LAK on r2SCAN geometries gives a Ga atom (bonded to 4 O; 2.50 Å from the defect) at interstitial H (charge -1; as H on metal; nearest metals Ga at 1.7 Å, Ga at 1.8 Å, Ga at 2.5 Å, In at 2.8 Å and Ga at 3.2 Å) in InGaZnO$_{4}$ (amorphous, quench rate = 270 K/ps) (remark: such values missed their lab check; a learned potential made the glass; usually not the lowest form at this charge; includes a lasting rearrangement of the glass) a quadrupole coupling C_Q of ⁷¹Ga of 19.1 MHz.